DFT results

[r²SCAN] Zr-Au-Al compound Zr3Au2Al in No. 227, Ti substitutional on Zr (TiZr), 1 in 12: computed energy of the lowest unoccupied state relative to the highest occupied state = 0.000 eV
[r²SCAN] YPt4Ge in Pmma, (001) surface, 20.5 Å film: density of states N(E) averaged over approximately EF ± 0.2 eV = 0.340 states/eV per atom
[HSE] BaZn2InSn in P4/nmm, (100) surface, 9.3 Å film: computed band-gap energy = 0.0 eV
[HSE] RbKAlF5 in Pmmm, Sr substituting for K, 1 in 4: computed maximum gap around the Fermi energy = 8.123 eV, computed energy of the lowest unoccupied state relative to the highest occupied state = 0.000 eV
[r²SCAN] Mn-Co-Pt-Ni compound MnCoPt2Ni2 in No. 10, (001) slab, 19.0 Å film: mean nearest-neighbour distance = 2.569 angstrom, z_max − z_min of the slab's atomic positions = 17.06 angstrom, shortest interatomic distance = 2.543 angstrom
[LDA] Bi2Sb2Ga2Te9 in No. 12, atomically thin sheet, 2 layers: electron affinity χ = 5.0 eV
[r2SCAN+rVV10] Nb2Si3C5 in No. 156, Ge substitutional on C (GeC) (site 3 of 5), 1 in 20: energy of substitution = 3.0 eV
[r2SCAN+D4] indium gallium aluminum arsenide (In4Ga2AlAs7) in No. 160, neutral In vacancy defect (VIn) (site 3 of 4), 56-atom cell, from the pure elements (remark: doubtful): E_f = 3.4 eV
[MS-PBEl] CaSc2In9 in P4/mmm, neutral H interstitial, 24-atom cell, from the pure elements (remark: doubtful: it includes the strain energy of another functional's geometry): E_f = 0.6 eV
[HSE] potassium thallium sulfide (KTlS) in No. 11, (100) slab, 22.2 Å film: computed band-gap energy = 2.1 eV
[r2SCAN+rVV10] ordered BaCd0.5Zn0.5OS in No. 156: formation energy per atom = -2.0 eV atom⁻¹
[PET-OMAD-S (machine-learned potential)] scandium telluride (ScTe2) in No. 71 (remark: without LO-TO splitting): ω_max(Γ) = 234 1/cm
[r²SCAN] indium tin antimonide (InSn2Sb3) in No. 139, Te substitutional on Sb (TeSb) (next to 1 In and 5 Sn), 1 in 15: unit-cell edge length a = 4.341 angstrom, unit-cell parameter c = 18.35 angstrom, average of the 6 shortest interatomic distances from the doping site = 3.126 angstrom, change in average atomic volume = 0.469 %
[r²SCAN] MgHg5SeTe5 in No. 8: formation energy per atom = -0.4 eV atom⁻¹
[r2SCAN+SOC] Ir-Cu compound Ir3Cu2 in No. 166, (0001) slab, 10.7 Å film: density of states N(E) averaged over approximately EF ± 0.2 eV = 1.294 states/eV per atom
[HSE] lanthanum yttrium phosphide (LaY4P5) in No. 71, (100) slab, 8.0 Å film: computed band-gap energy = 0.4 eV
[r²SCAN] Co-Cu-Ag compound Co6CuAg in No. 25: bulk modulus B = 177 GPa
[HSE] cubic perovskite BaZrO3, Co substitutional on Zr (CoZr), 1 in 8 (remark: doubtful): energy of substitution = 9.5 eV
[r2SCAN+D3(BJ)] MgPd6Ag5 in C2/m: density of states N(E) averaged over approximately EF ± 0.4 eV = 0.392 states/eV per atom
[r2SCAN+rVV10] ordered SnS0.75Se0.25Te in No. 156, neutral Te vacancy defect (VTe) (site 1 of 4), 36-atom cell (remark: doubtful: the cells may differ in a second way, such as a distortion that only some of them made, so their differences needn't come from the stated change): density of states N(E) averaged over approximately EF ± 0.4 eV = 0.222 states/eV per atom
[HSE] lutetium oxide (LuO2) in No. 12: shortest interatomic distance = 1.443 angstrom
[HSE] Ba-Mn-In compound BaMnIn3 in No. 221: net magnetization = 0.5 μB/atom
[r²SCAN] ordered Hf0.875Ti0.125C in No. 123, P substitutional on C (PC) (site 1 of 4), 1 in 16: energy of substitution = 0.8 eV
[r²SCAN] La-Pd-Ni-Cu compound La2PdNiCu in No. 11, (010) slab, 6.2 Å film: computed band-gap energy = 0.0 eV